Relaxed structures from a DFT study of an adlayer of cod on Al/Cu-terminated θ-CuAl2(101)

They can include metastable forms and reference structures, such as a clean host or a free molecule. Learned potentials proposed many of the starting structures, and made any amorphous part.

A slab (Al48C32Cu24H48), relaxed in rev-vdW-DF2 with the first 30 atoms held:
152
Lattice="12.0884 0 0 -3.0221 11.6434 0 0 0 25" pbc="T T F"
Al 3.979 2.763 6
Al 10.023 2.763 6
Al 0.957 6.644 6
Al 7.001 6.644 6
Al -2.065 10.525 6
Al 3.979 10.525 6
Cu 0 1.254 6.348
Cu 6.044 1.254 6.348
Cu 3.022 5.135 6.348
Cu 9.066 5.135 6.348
Cu 0 9.016 6.348
Cu 6.044 9.016 6.348
Al 0.957 3.626 6.696
Al 7.001 3.626 6.696
Al 3.979 7.507 6.696
Al 10.023 7.507 6.696
Al 0.957 11.388 6.696
Al 7.001 11.388 6.696
Al 2.065 1.235 7.896
Al 8.11 1.235 7.896
Al -0.957 5.116 7.896
Al 5.088 5.116 7.896
Al 2.065 8.997 7.896
Al 8.11 8.997 7.896
Cu 3.022 3.607 8.244
Cu 9.066 3.607 8.244
Cu 0 7.488 8.244
Cu 6.044 7.488 8.244
Cu 3.022 11.369 8.244
Cu 9.066 11.369 8.244
Al 5.041 2.074 8.597
Al 11.11 2.086 8.634
Al 2.015 5.934 8.585
Al 8.062 5.958 8.568
Al 5.079 9.844 8.574
Al -0.961 9.864 8.553
Al 3.997 7.442 9.642
Al 6.999 3.594 9.658
Al 10.018 7.443 9.702
Al 0.981 3.59 9.793
Al 6.993 11.344 9.751
Al 0.946 11.361 9.769
Cu 3.001 9.793 10.12
Cu 9.028 9.806 10.088
Cu 2.971 2.045 10.18
Cu 9.006 2.032 10.191
Cu -0.049 5.901 10.153
Cu 6.037 5.927 10.189
Al 7.044 0.425 10.532
Al 0.971 0.501 10.514
Al 3.759 4.511 10.539
Al 0.978 8.138 10.502
Al 7.066 8.169 10.485
Al 9.715 4.45 10.59
Al -0.986 9.749 11.449
Al 5.002 1.911 11.586
Al 11.093 1.952 11.594
Al 5.058 9.671 11.572
Cu 5.873 4.188 11.831
Cu -0.238 4.24 11.898
Cu 3.052 8.09 11.86
Cu 9.163 8.238 11.972
Cu 2.991 0.424 12.103
Cu 9.133 0.375 12.131
Al 1.858 5.875 12.088
Al 7.894 5.952 12.114
Al 7.661 2.581 12.241
Al -1.385 6.431 12.248
Al 1.658 10.204 12.188
Al 4.904 6.645 12.321
Al 7.71 10.198 12.265
Al 1.815 2.749 12.388
C 1.908 5.218 14.045
C 7.268 6.467 14.01
H 7.516 7.547 13.968
C 1.251 10.194 14.145
C 0.339 11.416 14.072
C 8.954 0.845 14.163
C 8.24 2.158 14.169
C 1.992 3.69 14.218
C 5.749 6.372 14.161
H -1.676 10.589 14.201
H 8.967 2.973 14.344
H 2.904 5.637 14.292
H 0.657 9.269 14.282
H 8.291 0.013 14.46
H 3.92 0.639 14.452
H 10.961 1.583 14.536
H 4.13 3.362 14.475
H 5.481 5.338 14.466
H 0.694 6.964 14.511
H 1.058 3.349 14.709
H 8.85 5.11 14.75
H 7.78 11.468 14.661
H 1.485 0.617 14.751
H 6.208 1.631 14.769
H -0.112 5.42 14.805
H 5.269 8.397 14.783
C -1.019 11.283 14.76
C 10.291 0.778 14.896
C 0.86 5.94 14.909
H 3.113 9.397 14.876
C 3.192 3.219 15.046
H 6.63 3.325 15.006
H 3.002 11.154 14.981
C 7.026 2.298 15.096
C 8.113 5.836 15.144
C 2.424 10.223 15.124
H 3.105 2.14 15.239
H 4.036 7.205 15.194
C 5.129 7.364 15.156
H 9.684 7.298 15.281
H 7.462 5.246 15.808
C 8.914 6.866 15.953
H 3.651 4.98 16.247
H -0.617 9.698 16.186
C -0.926 10.757 16.22
C 10.175 0.872 16.441
C 3.354 3.932 16.417
C 1.193 6.09 16.414
H 2.192 6.555 16.501
C 7.339 1.985 16.584
C 5.702 7.283 16.599
C 8.179 8.021 16.572
C 2.04 10.087 16.618
H 7.476 0.895 16.688
H 9.493 6.341 16.74
H 1.422 9.178 16.726
H -1.94 10.781 16.653
H 9.447 0.111 16.774
H 5.944 6.236 16.837
H 0.479 6.809 16.85
C 6.876 8.198 16.835
H 8.837 8.857 16.839
H 11.15 0.574 16.864
C 9.806 2.23 16.97
H 4.188 3.446 16.954
C 8.558 2.709 17.071
C 0.023 11.551 17.06
H 6.456 2.255 17.187
C 2.101 3.877 17.233
C 1.139 4.811 17.203
H 2.964 9.902 17.192
C 1.328 11.276 17.206
H 10.639 2.869 17.281
H 4.903 7.575 17.301
H 6.606 9.168 17.269
H 2.647 0.812 17.531
H 8.415 3.722 17.462
H 4.961 0.323 17.796
H 1.937 2.979 17.838
H 0.231 4.642 17.792

A slab (Al48C32Cu24H48), relaxed in rev-vdW-DF2 with the first 30 atoms held:
152
Lattice="12.0884 0 0 -3.0221 11.6434 0 0 0 25" pbc="T T F"
Al 3.979 2.763 6
Al 10.023 2.763 6
Al 0.957 6.644 6
Al 7.001 6.644 6
Al -2.065 10.525 6
Al 3.979 10.525 6
Cu 0 1.254 6.348
Cu 6.044 1.254 6.348
Cu 3.022 5.135 6.348
Cu 9.066 5.135 6.348
Cu 0 9.016 6.348
Cu 6.044 9.016 6.348
Al 0.957 3.626 6.696
Al 7.001 3.626 6.696
Al 3.979 7.507 6.696
Al 10.023 7.507 6.696
Al 0.957 11.388 6.696
Al 7.001 11.388 6.696
Al 2.065 1.235 7.896
Al 8.11 1.235 7.896
Al -0.957 5.116 7.896
Al 5.088 5.116 7.896
Al 2.065 8.997 7.896
Al 8.11 8.997 7.896
Cu 3.022 3.607 8.244
Cu 9.066 3.607 8.244
Cu 0 7.488 8.244
Cu 6.044 7.488 8.244
Cu 3.022 11.369 8.244
Cu 9.066 11.369 8.244
Al 5.045 2.076 8.6
Al 11.108 2.085 8.63
Al 2.017 5.935 8.584
Al 8.06 5.959 8.567
Al 5.078 9.843 8.575
Al -0.962 9.866 8.551
Al 3.997 7.443 9.647
Al 7 3.597 9.662
Al 10.016 7.444 9.698
Al 0.979 3.589 9.786
Al 6.991 11.343 9.754
Al 0.948 11.359 9.77
Cu 2.999 9.795 10.124
Cu 9.025 9.808 10.089
Cu 2.974 2.045 10.176
Cu 9.004 2.034 10.19
Cu -0.048 5.903 10.151
Cu 6.035 5.928 10.191
Al 7.048 0.421 10.533
Al 0.971 0.502 10.513
Al 3.754 4.516 10.54
Al 0.982 8.138 10.501
Al 7.063 8.171 10.486
Al 9.713 4.452 10.589
Al -0.986 9.747 11.44
Al 5 1.908 11.591
Al 11.092 1.956 11.58
Al 5.058 9.672 11.578
Cu 5.869 4.187 11.83
Cu -0.239 4.241 11.892
Cu 3.054 8.094 11.867
Cu 9.161 8.24 11.971
Cu 2.993 0.425 12.096
Cu 9.14 0.377 12.129
Al 1.86 5.88 12.088
Al 7.895 5.958 12.105
Al 7.651 2.564 12.245
Al -1.387 6.434 12.24
Al 1.649 10.196 12.2
Al 4.909 6.653 12.327
Al 7.708 10.196 12.274
Al 1.824 2.758 12.377
C 1.891 5.223 14.045
C 7.275 6.447 14.011
H 7.523 7.528 13.985
C 8.99 0.919 14.144
C 1.194 10.173 14.149
H -1.724 10.635 14.148
C 0.312 11.415 14.068
C 8.239 2.211 14.181
C 1.976 3.694 14.211
C 5.757 6.347 14.162
H 11.075 1.54 14.332
H 8.934 3.057 14.346
H 2.882 5.643 14.308
H 0.574 9.261 14.257
H 5.492 5.306 14.443
H 8.35 0.08 14.463
H 3.904 0.626 14.459
H 4.112 3.382 14.502
H 0.674 6.967 14.507
H 1.462 0.658 14.704
H 1.037 3.348 14.687
H 8.88 5.102 14.707
C -1.065 11.313 14.724
H -0.143 5.422 14.764
H 5.274 8.355 14.842
H 7.734 11.513 14.82
C 10.342 0.896 14.856
H 6.337 1.467 14.917
H 6.463 3.224 14.892
C 0.828 5.938 14.896
H 3.002 9.303 14.93
H 2.965 11.061 15.036
C 7.03 2.304 15.12
C 3.165 3.222 15.055
C 8.13 5.798 15.128
H 3.086 2.14 15.229
H 4.04 7.151 15.214
C 5.133 7.311 15.182
C 2.341 10.157 15.159
H 9.682 7.273 15.304
H 7.49 5.176 15.773
C 8.919 6.814 15.965
H -0.745 9.716 16.159
C -1.026 10.783 16.185
C 10.271 1.375 16.331
H 10.074 2.461 16.337
H 3.588 4.968 16.291
C 3.292 3.917 16.438
C 1.127 6.065 16.41
H 2.123 6.528 16.528
C 7.379 2.321 16.63
C 5.704 7.181 16.622
C 8.175 7.941 16.623
C 1.912 10.038 16.642
H -2.05 10.837 16.592
H 9.507 6.272 16.734
H 1.262 9.149 16.736
H 11.264 1.23 16.79
H 8.089 3.149 16.804
H 5.952 6.127 16.823
H 0.403 6.779 16.839
C 6.871 8.095 16.892
H 8.825 8.774 16.916
H 4.114 3.427 16.99
C -0.074 11.554 17.044
C 9.213 0.644 17.096
C 7.934 1.038 17.186
H 6.458 2.582 17.18
C 2.017 3.845 17.22
C 1.051 4.773 17.176
H 2.814 9.824 17.24
C 1.221 11.248 17.21
H 4.903 7.443 17.334
H 6.59 9.047 17.355
H 2.564 0.826 17.506
H 6.476 11.327 17.538
H 7.228 0.385 17.708
H 0.124 4.588 17.729
H 4.859 0.285 17.808
H 1.839 2.935 17.803

A slab (Al48C40Cu24H60), relaxed in rev-vdW-DF2 with the first 30 atoms held:
172
Lattice="12.0884 0 0 -3.0221 11.6434 0 0 0 25" pbc="T T F"
Al 3.979 2.763 6
Al 10.023 2.763 6
Al 0.957 6.644 6
Al 7.001 6.644 6
Al -2.065 10.525 6
Al 3.979 10.525 6
Cu 0 1.254 6.348
Cu 6.044 1.254 6.348
Cu 3.022 5.135 6.348
Cu 9.066 5.135 6.348
Cu 0 9.016 6.348
Cu 6.044 9.016 6.348
Al 0.957 3.626 6.696
Al 7.001 3.626 6.696
Al 3.979 7.507 6.696
Al 10.023 7.507 6.696
Al 0.957 11.388 6.696
Al 7.001 11.388 6.696
Al 2.065 1.235 7.896
Al 8.11 1.235 7.896
Al -0.957 5.116 7.896
Al 5.088 5.116 7.896
Al 2.065 8.997 7.896
Al 8.11 8.997 7.896
Cu 3.022 3.607 8.244
Cu 9.066 3.607 8.244
Cu 0 7.488 8.244
Cu 6.044 7.488 8.244
Cu 3.022 11.369 8.244
Cu 9.066 11.369 8.244
Al 11.068 2.072 8.546
Al 5.078 2.075 8.586
Al 2.012 5.96 8.559
Al 8.101 5.967 8.593
Al -0.976 9.868 8.603
Al 5.06 9.868 8.592
Al 0.94 3.551 9.597
Al 3.982 7.443 9.627
Al 7.037 11.405 9.686
Al 7.001 3.581 9.763
Al 10.047 7.484 9.795
Al 0.95 11.358 9.832
Cu 2.989 2.009 10.087
Cu 2.931 9.791 10.142
Cu 9.05 2.063 10.197
Cu 0.017 5.911 10.191
Cu 5.989 5.89 10.155
Cu 9.003 9.817 10.182
Al 6.881 0.536 10.485
Al 10.05 4.328 10.493
Al 3.816 4.392 10.511
Al 0.971 8.132 10.523
Al 7.022 8.181 10.46
Al 0.912 0.537 10.584
Al 5.053 2.096 11.528
Al 8.183 5.953 11.502
Al -1.01 9.807 11.53
Al 4.936 9.629 11.554
Cu 8.88 0.291 11.812
Cu -0.012 4.167 11.818
Al 11.05 1.894 11.927
Cu 3.043 8.082 11.888
Cu 6.179 4.343 12.08
Cu 9.17 8.221 12.14
Cu 3.1 0.557 12.194
Al 1.828 2.696 12.151
Al 1.862 5.822 12.22
Al 4.577 6.29 12.19
Al 7.47 10.149 12.158
Al 1.57 10.13 12.287
Al 8.22 2.982 12.377
Al -1.123 6.537 12.368
C 10.577 1.906 13.939
C 5.269 5.092 13.939
C 4.004 0.442 14.097
H 4.864 1.143 14.084
C 9.163 2.47 14.139
C 6.626 4.53 14.053
C 8.867 8.928 14.128
C 7.615 9.747 14.131
H 10.574 0.842 14.228
H 4.268 3.213 14.184
C 1.244 6.101 14.201
C -0.163 6.691 14.194
H -0.059 7.795 14.184
H -1.76 10.512 14.163
C 1.539 10.668 14.237
H 2.382 7.916 14.257
H 0.572 2.235 14.4
H -0.405 3.686 14.435
H 5.285 6.113 14.375
H 7.482 6.466 14.368
H 3.645 11.077 14.36
H 8.224 0.562 14.522
H 6.622 3.526 14.493
H 3.202 4.583 14.472
H 8.67 5.171 14.46
H 7.822 10.765 14.501
C 4.228 4.223 14.625
H 8.685 7.952 14.594
H 5.486 9.637 14.564
C -0.412 2.621 14.731
H 9.266 3.439 14.655
H 1.22 5.106 14.682
C 7.634 5.431 14.714
H 6.331 8.097 14.682
H 0.778 10.016 14.705
H 3.278 6.53 14.835
C -2.08 9.664 14.798
H 2.682 1.948 14.876
C 2.285 7 14.872
H -1.199 9.02 14.917
C 6.432 9.175 14.896
H 3.2 9.481 14.93
C 2.883 10.534 14.944
C 8.323 1.543 15.025
H 2.062 0.326 15.058
C 2.982 0.917 15.136
H 9.97 6.702 15.095
H 7.29 1.916 15.154
H -1.261 5.186 15.311
C -1.128 6.279 15.319
H 8.898 11.076 16.024
C 4.543 4.115 16.148
C -2.486 10.244 16.183
H 9.858 0.683 16.269
C -0.396 2.52 16.279
H 5.355 3.378 16.277
C 7.465 5.341 16.254
C 2.033 7.456 16.328
H 1.256 8.238 16.311
H 6.016 0.517 16.366
C 8.949 1.285 16.422
C 6.526 9.402 16.43
C 2.954 11.059 16.404
H -0.275 1.455 16.546
H 7.54 4.275 16.521
C 3.427 0.963 16.627
H 0.528 3.024 16.616
H 6.463 10.487 16.595
H -1.589 10.678 16.642
H 4.337 1.579 16.681
H 3.658 3.714 16.664
H 8.324 5.843 16.728
H 2.956 7.944 16.687
C 4.96 5.407 16.779
C 6.195 5.926 16.803
C -0.809 6.711 16.773
H -0.641 7.802 16.777
H 3.909 10.719 16.833
H 5.609 8.982 16.878
H 8.253 0.68 17.019
C 10.533 3.093 17.05
C 9 9.255 17.13
H 2.644 1.521 17.169
C 9.327 2.52 17.162
H 4.176 6.007 17.242
C 7.714 8.88 17.205
C 1.619 6.372 17.267
H 6.296 6.892 17.292
C 1.824 10.646 17.292
C 0.34 6.027 17.448
H 10.365 6.542 17.366
C 0.668 11.32 17.357
H 10.711 4.018 17.601
H 8.574 2.985 17.805
H 2.385 5.825 17.822
H 9.69 8.789 17.839
H 1.951 9.752 17.907
H 7.483 8.163 17.998
H -0.105 10.959 18.042
H 0.115 5.221 18.151

A slab (Al48C40Cu24H60), relaxed in rev-vdW-DF2 with the first 30 atoms held:
172
Lattice="12.0884 0 0 -3.0221 11.6434 0 0 0 25" pbc="T T F"
Al 3.979 2.763 6
Al 10.023 2.763 6
Al 0.957 6.644 6
Al 7.001 6.644 6
Al -2.065 10.525 6
Al 3.979 10.525 6
Cu 0 1.254 6.348
Cu 6.044 1.254 6.348
Cu 3.022 5.135 6.348
Cu 9.066 5.135 6.348
Cu 0 9.016 6.348
Cu 6.044 9.016 6.348
Al 0.957 3.626 6.696
Al 7.001 3.626 6.696
Al 3.979 7.507 6.696
Al 10.023 7.507 6.696
Al 0.957 11.388 6.696
Al 7.001 11.388 6.696
Al 2.065 1.235 7.896
Al 8.11 1.235 7.896
Al -0.957 5.116 7.896
Al 5.088 5.116 7.896
Al 2.065 8.997 7.896
Al 8.11 8.997 7.896
Cu 3.022 3.607 8.244
Cu 9.066 3.607 8.244
Cu 0 7.488 8.244
Cu 6.044 7.488 8.244
Cu 3.022 11.369 8.244
Cu 9.066 11.369 8.244
Al 11.067 2.073 8.546
Al 5.074 2.076 8.588
Al 2.01 5.961 8.56
Al 8.097 5.965 8.596
Al -0.978 9.868 8.604
Al 5.056 9.867 8.592
Al 0.936 3.556 9.595
Al 3.977 7.447 9.629
Al 7.032 11.407 9.682
Al 6.996 3.585 9.764
Al 10.04 7.488 9.794
Al 0.943 11.361 9.835
Cu 2.982 2.012 10.089
Cu 2.92 9.794 10.143
Cu 9.044 2.063 10.194
Cu 0.01 5.916 10.191
Cu 5.978 5.889 10.158
Cu 8.995 9.82 10.18
Al 6.873 0.538 10.487
Al 10.038 4.33 10.495
Al 3.802 4.396 10.512
Al 0.96 8.14 10.524
Al 7.012 8.178 10.456
Al 0.901 0.541 10.583
Al 5.045 2.099 11.528
Al 8.169 5.949 11.51
Al 4.925 9.626 11.549
Al -1.02 9.809 11.529
Cu 8.873 0.289 11.807
Cu -0.023 4.175 11.817
Al 11.039 1.901 11.927
Cu 3.027 8.088 11.893
Al 1.812 2.699 12.149
Cu 6.164 4.348 12.089
Cu 9.143 8.225 12.134
Cu 3.085 0.561 12.192
Al 1.839 5.837 12.233
Al 4.557 6.292 12.191
Al 7.457 10.142 12.152
Al 1.56 10.137 12.299
Al 8.186 2.96 12.37
Al -1.147 6.543 12.36
C 10.555 1.912 13.935
C 5.229 5.089 13.943
C 3.955 0.449 14.107
H 4.811 1.154 14.106
C 9.13 2.449 14.13
C 6.58 4.518 14.07
C 8.789 8.939 14.119
C 7.529 9.746 14.127
H 10.575 0.849 14.229
H 4.208 3.217 14.168
C 1.2 6.117 14.211
C -0.205 6.712 14.191
H -0.1 7.816 14.179
H -1.85 10.533 14.16
H 2.35 7.926 14.276
C 1.492 10.677 14.251
H 0.54 2.291 14.407
H -0.471 3.718 14.433
H 3.152 4.596 14.447
H 5.245 6.108 14.382
H 7.447 6.446 14.402
H 3.594 11.092 14.412
H 8.222 0.525 14.505
H 6.567 3.51 14.5
H 8.623 5.14 14.508
H 5.395 9.592 14.526
H 7.717 10.761 14.51
H 9.213 3.418 14.65
C 4.172 4.226 14.612
H 8.616 7.957 14.575
C -0.455 2.654 14.731
H 1.168 5.123 14.691
C 7.586 5.409 14.746
H 6.272 8.07 14.658
H 0.725 10.021 14.703
C -2.167 9.684 14.794
H 2.616 1.95 14.866
H 3.229 6.534 14.869
C 2.238 7.012 14.893
H -1.282 9.045 14.916
C 6.347 9.151 14.871
H 1.998 0.327 15.038
C 8.298 1.507 15.009
H 3.142 9.495 14.978
C 2.823 10.548 14.984
C 2.915 0.92 15.131
H 7.258 1.863 15.127
H 9.916 6.725 15.066
H -1.315 5.212 15.303
C -1.184 6.305 15.307
H 8.799 11.092 16.013
C 4.467 4.112 16.138
C -2.585 10.261 16.177
H 9.835 0.671 16.269
C -0.448 2.553 16.279
H 5.273 3.37 16.275
C 7.395 5.318 16.284
C 1.967 7.472 16.343
H 1.193 8.256 16.312
H 5.927 0.535 16.406
C 8.917 1.262 16.412
C 6.421 9.385 16.405
C 2.868 11.076 16.444
H -0.308 1.49 16.546
H 7.458 4.251 16.55
C 3.334 0.969 16.63
H 0.463 3.075 16.623
H 3.573 3.716 16.643
H 6.34 10.469 16.564
H -1.693 10.697 16.642
H 4.239 1.589 16.7
H 2.886 7.959 16.715
C 4.883 5.401 16.778
H 8.252 5.813 16.768
C 6.122 5.911 16.819
C -0.885 6.746 16.762
H -0.714 7.836 16.763
H 5.508 8.951 16.848
H 3.818 10.741 16.889
H 8.222 0.651 17.004
C 10.464 3.103 17.043
C 8.896 9.271 17.121
H 2.538 1.524 17.157
C 9.271 2.505 17.151
H 4.097 6.003 17.234
C 7.613 8.886 17.19
C 1.536 6.393 17.281
H 10.28 6.582 17.343
H 6.225 6.875 17.312
C 1.727 10.658 17.315
C 0.568 11.328 17.364
C 0.253 6.059 17.452
H 10.621 4.033 17.591
H 8.506 2.956 17.791
H 2.294 5.843 17.845
H 9.583 8.815 17.839
H 1.849 9.765 17.932
H 7.386 8.173 17.988
H -0.214 10.964 18.038
H 0.015 5.257 18.157

A slab (Al48C40Cu24H60), relaxed in rev-vdW-DF2 with the first 30 atoms held:
172
Lattice="12.0884 0 0 -3.0221 11.6434 0 0 0 25" pbc="T T F"
Al 3.979 2.763 6
Al 10.023 2.763 6
Al 0.957 6.644 6
Al 7.001 6.644 6
Al -2.065 10.525 6
Al 3.979 10.525 6
Cu 0 1.254 6.348
Cu 6.044 1.254 6.348
Cu 3.022 5.135 6.348
Cu 9.066 5.135 6.348
Cu 0 9.016 6.348
Cu 6.044 9.016 6.348
Al 0.957 3.626 6.696
Al 7.001 3.626 6.696
Al 3.979 7.507 6.696
Al 10.023 7.507 6.696
Al 0.957 11.388 6.696
Al 7.001 11.388 6.696
Al 2.065 1.235 7.896
Al 8.11 1.235 7.896
Al -0.957 5.116 7.896
Al 5.088 5.116 7.896
Al 2.065 8.997 7.896
Al 8.11 8.997 7.896
Cu 3.022 3.607 8.244
Cu 9.066 3.607 8.244
Cu 0 7.488 8.244
Cu 6.044 7.488 8.244
Cu 3.022 11.369 8.244
Cu 9.066 11.369 8.244
Al 5.021 2.07 8.571
Al 11.155 2.095 8.578
Al 8.067 5.943 8.571
Al 2.03 5.965 8.563
Al 5.04 9.847 8.602
Al -0.968 9.867 8.566
Al 6.964 3.543 9.738
Al 0.975 3.634 9.737
Al 4.005 7.434 9.693
Al 10.024 7.484 9.727
Al 7.031 11.311 9.706
Al 0.995 11.354 9.792
Cu 9.057 2.003 10.053
Cu 2.949 2.049 10.204
Cu -0.056 5.934 10.174
Cu 5.995 5.899 10.189
Cu 9.025 9.779 10.204
Cu 3.049 9.814 10.253
Al 10.155 4.25 10.435
Al 7.178 8.093 10.392
Al 0.981 0.443 10.462
Al 7.04 0.424 10.473
Al 1.033 8.185 10.511
Al 4.037 4.338 10.569
Al 5.093 1.973 11.525
Al 8.081 5.685 11.501
Al 2.11 5.825 11.5
Al -0.913 9.789 11.477
Al 11.005 1.938 11.617
Cu 9.099 0.399 11.927
Cu 3.129 8.028 11.909
Cu 3.172 0.424 12.119
Cu 6.102 4.253 12.122
Cu 0.08 4.368 12.143
Al 1.455 2.405 12.213
Al 7.774 2.453 12.201
Al -1.517 6.283 12.202
Cu 9.189 8.201 12.172
Al 7.358 10.029 12.203
Al 5.376 7.136 12.377
Al 1.666 10.14 12.417
Al 4.641 10.045 12.452
C -0.663 5.573 14.006
C 8.375 9.629 14.004
H 8.907 10.593 13.954
C 3.054 0.981 14.113
C 1.8 1.795 14.101
H 4.322 2.707 14.089
C 0.54 4.718 14.098
C 5.946 4.824 14.098
H 2.09 6.238 14.068
H -0.335 6.621 14.143
C 5.964 6.331 14.186
C 9.354 8.531 14.174
H -0.895 9.665 14.168
H 4.925 4.484 14.339
H 7.003 6.698 14.312
C 2.421 10.187 14.342
C 3.928 10.467 14.33
H 7.011 0.992 14.395
H 2.062 2.812 14.438
H 7.942 4.003 14.373
H 2.922 0.017 14.628
H -0.323 1.732 14.631
H 0.305 3.769 14.592
H 5.131 1.275 14.692
C 4.173 1.804 14.709
H 2.638 4.672 14.665
C 1.781 5.367 14.681
H 9.354 5.67 14.698
H 8.903 7.662 14.675
H 6.471 10.379 14.681
H 1.876 11.088 14.66
H 0.539 0.21 14.775
C -1.416 8.921 14.801
C 0.643 1.288 14.943
C 6.978 4.029 14.911
H 10.137 4.104 14.915
H -0.748 8.054 14.858
H 4.408 9.653 14.899
C 7.363 0.133 14.996
H 8.462 0.244 14.997
H 6.641 2.98 14.961
C 10.307 5.194 14.98
H 4.83 7.968 15.041
H 1.032 8.681 15.049
H 6.738 8.676 15.027
C 7.227 9.657 15.018
H 2.717 8.206 15.138
H 4.073 6.398 15.19
C 5.041 6.913 15.268
C 2.036 9.055 15.289
H 0.918 6.801 16.044
H 3.134 3.136 16.077
C 1.55 5.904 16.128
H -1.94 10.558 16.084
C 3.845 2.295 16.152
C -1.544 9.544 16.213
C 7.321 4.517 16.343
H 7.733 5.536 16.258
C 6.832 0.315 16.446
H 5.743 0.45 16.394
C -1.451 5.608 16.439
H -1.121 6.657 16.412
H 8.148 11.007 16.437
C 0.821 1.577 16.456
H 0.898 2.668 16.547
H 2.517 6.238 16.535
C 7.596 10.053 16.471
H 4.761 2.719 16.578
H -0.533 9.663 16.625
H 8.136 3.871 16.715
C 5.533 6.866 16.734
H 6.598 7.154 16.739
C 2.018 9.472 16.785
H 7.251 1.252 16.854
H 1.4 10.385 16.853
H -0.117 1.305 16.971
H 9.703 5.603 17.018
H 6.643 10.268 16.976
C 3.274 1.268 17.083
C 0.899 4.938 17.066
C 1.976 0.943 17.191
C -0.429 4.783 17.166
C 9.67 8.817 17.185
C 6.187 4.521 17.312
H 5.003 7.657 17.286
C 8.353 9.042 17.285
H 1.479 8.692 17.35
C 4.096 10.817 17.371
C 5.36 5.564 17.458
C 3.332 9.72 17.48
H 3.981 0.741 17.733
H 1.557 4.304 17.67
H -0.816 4.01 17.839
H -1.956 8.081 17.849
H 1.712 0.174 17.924
H 6.023 3.617 17.908
H 7.781 8.477 18.027
H 4.996 10.883 17.989
H 4.518 5.483 18.155
H 3.649 8.948 18.189
